Computed values

Compound, Symmetry, Case, Theory, Electron effective mass [mₑ]
TiSnSe4O12, P-1, -, LAK, 2.51
C5FeO5, #15, "+2.4% biaxial strain in (100), no Poisson relaxation", rVV10, 4.92
Ca3Bi3As2PS3, #8, -, HSE06, 0.42
HgI, #139, P = 0.5 GPa, BEEF-vdW, 0.21
Ag2CaSiS4, #31, -, r²SCAN, 0.27
Hf2Se5S, #6, -, GAM, 0.43
NaTlBr2Cl2, Cm, -, LDA, 0.71
Bi2YS4Cl, C2/m, on the lattice of Bi2InS4Cl, PBEsol, 0.24
Li4HF3, Pm-3m, +1.5% uniaxial strain along [111], WC, 1.19
alpha-CF4, #15, P = 2 GPa, r2SCAN+D4, 0.65
Ag2ZnSiSSe3, #8, -, PBEsol, 0.10
Cs2H2Te, C2/c, -, PBEsol, 0.53